First-principles data

Calculations on IrCo5Ni in I4mm with HSE06 yield a density of states within about 0.2 eV of the Fermi level of 0.441 states/eV per atom, a spin polarisation near the Fermi level of -43.53 % and a largest spin moment on one atom of 2.109 μB.

With sX-LDA, we obtain for the (010) facet of Ga2SSeTe in Cc, #9 (13.7 Å film) a computed smallest direct gap of 1.351 eV.

With optPBE-vdW, we obtain for Sc2SbBi in Pbcm, #57 a density of states within about 0.4 eV of the Fermi level of 0.296 states/eV per atom.

With SevenNet-l3i5 (machine-learned potential), we obtain for ordered LaIn0.5Ga0.5O3 in C2/m, #12 a shear modulus (Hill average) of 53.53 GPa, a Young's modulus (Hill average) of 143.1 GPa, a highest zone-centre vibration of the computed cell of 628.3 cm⁻¹, a Poisson's ratio (Hill average) of 0.337, a longitudinal speed of sound in a polycrystal of 5.590 km/s and a transverse speed of sound in a polycrystal of 2.775 km/s.

Calculations on TaCo3Al2 in P4/mmm, #123 with r²SCAN yield a volume of 12.1 Å³/atom.

Calculations on a neutral Zr vacancy (site 1 of 2) in Zr4N5 in C2/m (27-atom cell, N-rich) with PBEsol yield a formation energy of 3.21 eV.

With LDA, we obtain for the (001) facet of WCr in P4/nmm, #129 (18.0 Å film) a density of states within about 0.2 eV of the Fermi level of 0.927 states/eV per atom.

Calculations on S_O (3-fold site) in Zn2SnO4 in Cmmm, #65 (1 in 16) with r²SCAN yield a lattice constant a of 5.723 Å, a lattice constant b of 9.101 Å, a lattice constant c of 3.250 Å, a mean distance from the doped site to its 3 nearest neighbours of 2.243 Å and a change in volume per atom of 2.810 %.